First-principles data

formula & space group & system & functional & result & expt. \\
\hline
ordered Hf$_{0.25}$Ti$_{0.75}$Si & Pm & +2% strain applied along the [010] axis & PET-OMat-S (machine-learned potential) & energy relative to the unstrained structure 3.541 meV/atom; uniaxial stress σ (positive in tension) 3.566 GPa & - \\
GeSi$_2$ & Imma & pressurized to 4.5 GPa & DFT-LDA & lowest Γ-point phonon frequency excluding acoustic modes (imaginary reported as negative) 99.86 cm-1 & - \\
CaPbSn$_2$O$_6$ (calcium lead tin oxide) & P4/mmm & pressurized to 5 GPa & GGA-PBEsol & calculated smallest valence-to-conduction band gap at the same k-point 2.925 eV & - \\
Pb3HfSnO7 & I4mm & - & GGA-PBE & m$_e$* 0.47 m₀ & - \\
NdAlSi (neodymium aluminum silicide) & I4$_1$md & (001) plane strained biaxially by +3%, remaining dimensions unchanged & GGA-PBE & D(E) averaged from about 0.2 eV below to about 0.2 eV above E$_F$ 1.440 states/eV per atom; spin polarization near the Fermi level 76.80 %; max. atomic spin moment m$_s$ 3.083 μB; energy relative to the unstrained structure 17.86 meV/atom; mean in-plane normal stress in the tension-positive convention 3.983 GPa & - \\
YTiO$_3$ (yttrium titanium oxide) & Pm$\bar{3}$m & with the lattice vectors of YAlO$_3$ & r2SCAN meta-GGA & D(E) averaged from about 0.2 eV below to about 0.2 eV above E$_F$ 0.307 states/eV per atom & - \\
Ta$_5$SiC$_6$ & P31m & - & MACE-MPA-0 (machine-learned potential) & polycrystalline shear modulus in the Voigt-Reuss-Hill approximation 63.10 GPa; Young's modulus E in the Hill approximation 172.3 GPa; C$_{11}$ 272.6 GPa; C$_{12}$ 213.6 GPa; C$_{13}$ 132.7 GPa; C$_{33}$ 419.3 GPa & - \\
wurtzite MgTe & P63mc & - & B3LYP & calculated smallest valence-to-conduction band gap at the same k-point 3.763 eV & band gap = 3.49 eV (β, wurtzite, direct) \\